DFT results

At the HSE06 level, Bi4As2S3 [P-3m1, no. 164] shows a computed minimum direct band gap of 0.95 eV.
At the r2SCAN+rVV10 level, the (010) surface of HfZr2Rh3 [Cmcm, no. 63] shows a surface energy γ of 1.86 J m-2.
According to r2SCAN, YMgPd [P-62m, no. 189] has a magnetic moment of 0.00 μ_B/atom.
At the PBEsol level, half-Heusler LaPtBi shows a shear modulus of 37 GPa and a Young's modulus E of 97 GPa.
According to r2SCAN, the (001) surface of NbNi4 [Imma] (no spin) has a work function Φ of 4.77 eV.
At the r2SCAN level, ordered In0.5GaAl0.5O3 [C2/c, no. 15] shows a shear modulus of 79 GPa and a Young's modulus E of 207 GPa.
At the r2SCAN level, Hf5N4 [I4/m, no. 87] shows an incompressibility of 242 GPa.
According to HSE06, Ca3Zn3Te2O12 [Ia-3d] has a magnetic moment of 0.00 μ_B/atom.